Computed values

At the r2SCAN shifted to the HSE06 gap level, Rb3B6O10Br (R3m) shows an onset of direct absorption at 1 per μm of 6.60 eV, a computed onset above band gap of 0.04 eV, an onset of direct absorption at 10 per μm of 7.56 eV, a direct absorption at 589 nm of 0.00 per μm and an efficiency of an ideal solar cell 0.5 μm thick by direct absorption of 0.0 %.
According to r2SCAN+U shifted to the HSE06 gap, Cu3V2F12·12H2O (P-1) has an onset of direct absorption at 1 per μm of 3.40 eV, a computed onset above band gap of 0.44 eV, an onset of direct absorption at 10 per μm of 6.40 eV, a direct absorption at 589 nm of 0.00 per μm and an efficiency of an ideal solar cell 0.5 μm thick by direct absorption of 1.8 %.
According to r2SCAN+U shifted to the HSE06 gap, MnZr(AsO4)2 (I-4m2) has an onset of direct absorption at 1 per μm of 4.92 eV, a computed onset above band gap of 0.64 eV, an onset of direct absorption at 10 per μm of 5.88 eV, a direct absorption at 589 nm of 0.00 per μm and an efficiency of an ideal solar cell 0.5 μm thick by direct absorption of 0.0 %.
At the r2SCAN shifted to the HSE06 gap level, TiP2O7 (P21/c) shows an onset of direct absorption at 1 per μm of 4.67 eV, a computed onset above band gap of 0.24 eV, an onset of direct absorption at 10 per μm of 4.89 eV, a direct absorption at 589 nm of 0.00 per μm and an efficiency of an ideal solar cell 0.5 μm thick by direct absorption of 0.0 %.
At the r2SCAN+rVV10 shifted to the HSE06 gap level, C7H5KOS (C2/c) shows an onset of direct absorption at 1 per μm of 3.70 eV, a computed onset above band gap of 0.21 eV, an onset of direct absorption at 10 per μm of 3.86 eV, a direct absorption at 589 nm of 0.00 per μm and an efficiency of an ideal solar cell 0.5 μm thick by direct absorption of 0.7 %.
According to r2SCAN+U shifted to the HSE06 gap, Rb7EuFe6O2(PO4)8 (P-1) has an onset of direct absorption at 1 per μm of 2.90 eV, a computed onset above band gap of 0.08 eV, an onset of direct absorption at 10 per μm of 5.19 eV, a direct absorption at 589 nm of 0.00 per μm and an efficiency of an ideal solar cell 0.5 μm thick by direct absorption of 4.2 %.
According to r2SCAN+rVV10 shifted to the HSE06 gap, KAs4O6I (P6/mmm) has an onset of direct absorption at 1 per μm of 4.29 eV, a computed onset above band gap of 0.65 eV, an onset of direct absorption at 10 per μm of 4.36 eV, a direct absorption at 589 nm of 0.00 per μm and an efficiency of an ideal solar cell 0.5 μm thick by direct absorption of 0.0 %.
According to r2SCAN+rVV10 shifted to the HSE06 gap, C6H4BrNO2Pb (C2/c) has an onset of direct absorption at 1 per μm of 3.82 eV, a computed onset above band gap of 0.08 eV, an onset of direct absorption at 10 per μm of 4.59 eV, a direct absorption at 589 nm of 0.00 per μm and an efficiency of an ideal solar cell 0.5 μm thick by direct absorption of 0.2 %.
According to r2SCAN+rVV10 shifted to the HSE06 gap, C20H10F8O4 (P-1) has an onset of direct absorption at 1 per μm of 3.43 eV, a computed onset above band gap of 0.14 eV, an onset of direct absorption at 10 per μm of 3.44 eV, a direct absorption at 589 nm of 0.00 per μm and an efficiency of an ideal solar cell 0.5 μm thick by direct absorption of 1.5 %.
At the r2SCAN shifted to the HSE06 gap level, KGd2NbO6 (C2/m) shows an onset of direct absorption at 1 per μm of 5.60 eV, a computed onset above band gap of 0.32 eV, an onset of direct absorption at 10 per μm of 5.78 eV, a direct absorption at 589 nm of 0.00 per μm and an efficiency of an ideal solar cell 0.5 μm thick by direct absorption of 0.0 %.
According to r2SCAN+U shifted to the HSE06 gap, Na2UF6 (Immm) has an onset of direct absorption at 1 per μm of 4.88 eV, a computed onset above band gap of 1.25 eV, an onset of direct absorption at 10 per μm of 6.90 eV, a direct absorption at 589 nm of 0.00 per μm and an efficiency of an ideal solar cell 0.5 μm thick by direct absorption of 0.0 %.
At the r2SCAN+rVV10 shifted to the HSE06 gap level, C8H14N2O9 (P21) shows an onset of direct absorption at 1 per μm of 6.27 eV, a computed onset above band gap of 0.14 eV, an onset of direct absorption at 10 per μm of 6.91 eV, a direct absorption at 589 nm of 0.00 per μm and an efficiency of an ideal solar cell 0.5 μm thick by direct absorption of 0.0 %.
According to r2SCAN+U+rVV10 shifted to the HSE06 gap, MgMn2I6 (C2/m) has an onset of direct absorption at 1 per μm of 4.03 eV, a computed onset above band gap of 0.57 eV, an onset of direct absorption at 10 per μm of 4.53 eV, a direct absorption at 589 nm of 0.00 per μm and an efficiency of an ideal solar cell 0.5 μm thick by direct absorption of 0.1 %.
At the r2SCAN shifted to the HSE06 gap level, KBaYB6O12 (R3) shows an onset of direct absorption at 1 per μm of 7.55 eV, a computed onset above band gap of 0.51 eV, an onset of direct absorption at 10 per μm of 8.34 eV, a direct absorption at 589 nm of 0.00 per μm and an efficiency of an ideal solar cell 0.5 μm thick by direct absorption of 0.0 %.
According to r2SCAN+rVV10 shifted to the HSE06 gap, Sr2LaPaS6 (R3) has an onset of direct absorption at 1 per μm of 3.39 eV, a computed onset above band gap of 0.02 eV, an onset of direct absorption at 10 per μm of 3.59 eV, a direct absorption at 589 nm of 0.00 per μm and an efficiency of an ideal solar cell 0.5 μm thick by direct absorption of 1.6 %.
According to r2SCAN+rVV10 shifted to the HSE06 gap, Cs4MgCl6 (R-3c) has an onset of direct absorption at 1 per μm of 6.09 eV, a computed onset above band gap of 0.03 eV, an onset of direct absorption at 10 per μm of 6.97 eV, a direct absorption at 589 nm of 0.00 per μm and an efficiency of an ideal solar cell 0.5 μm thick by direct absorption of 0.0 %.
At the r2SCAN+U shifted to the HSE06 gap level, LaCrGeO5 (Pbam) shows an onset of direct absorption at 1 per μm of 4.83 eV, a computed onset above band gap of 0.58 eV, an onset of direct absorption at 10 per μm of 5.37 eV, a direct absorption at 589 nm of 0.00 per μm and an efficiency of an ideal solar cell 0.5 μm thick by direct absorption of 0.0 %.
According to r2SCAN+rVV10 shifted to the HSE06 gap, C6H17NO2P2 (P-1) has an onset of direct absorption at 1 per μm of 6.39 eV, a computed onset above band gap of 0.21 eV, an onset of direct absorption at 10 per μm of 7.86 eV, a direct absorption at 589 nm of 0.00 per μm and an efficiency of an ideal solar cell 0.5 μm thick by direct absorption of 0.0 %.
According to r2SCAN shifted to the HSE06 gap, Sr3Sc2O5Te (P4/mmm) has an onset of direct absorption at 1 per μm of 3.55 eV, a computed onset above band gap of 0.38 eV, an onset of direct absorption at 10 per μm of 4.56 eV, a direct absorption at 589 nm of 0.00 per μm and an efficiency of an ideal solar cell 0.5 μm thick by direct absorption of 1.1 %.
According to r2SCAN+rVV10 shifted to the HSE06 gap, SbOF3 (Cmcm) has an onset of direct absorption at 1 per μm of 3.85 eV, a computed onset above band gap of 0.22 eV, an onset of direct absorption at 10 per μm of 5.44 eV, a direct absorption at 589 nm of 0.00 per μm and an efficiency of an ideal solar cell 0.5 μm thick by direct absorption of 0.3 %.
According to r2SCAN+rVV10 shifted to the HSE06 gap, K2PmYS4 (P2/m) (remark: 4f levels left out) has an onset of direct absorption at 1 per μm of 3.71 eV, a computed onset above band gap of 0.53 eV, an onset of direct absorption at 10 per μm of 3.87 eV, a direct absorption at 589 nm of 0.00 per μm and an efficiency of an ideal solar cell 0.5 μm thick by direct absorption of 0.7 %.
According to r2SCAN shifted to the HSE06 gap, Bi3O3(AsO4) (R3m) has an onset of direct absorption at 1 per μm of 3.53 eV, a computed onset above band gap of 0.13 eV, an onset of direct absorption at 10 per μm of 4.14 eV, a direct absorption at 589 nm of 0.00 per μm and an efficiency of an ideal solar cell 0.5 μm thick by direct absorption of 1.2 %.
At the r2SCAN+U shifted to the HSE06 gap level, La2FeGaO6 (P21/c) shows an onset of direct absorption at 1 per μm of 3.91 eV, a computed onset above band gap of 0.47 eV, an onset of direct absorption at 10 per μm of 4.51 eV, a direct absorption at 589 nm of 0.00 per μm and an efficiency of an ideal solar cell 0.5 μm thick by direct absorption of 0.2 %.
According to r2SCAN shifted to the HSE06 gap, BaCaZnF6 (Imma) has an onset of direct absorption at 1 per μm of 8.54 eV, a computed onset above band gap of 1.40 eV, an onset of direct absorption at 10 per μm of 9.24 eV, a direct absorption at 589 nm of 0.00 per μm and an efficiency of an ideal solar cell 0.5 μm thick by direct absorption of 0.0 %.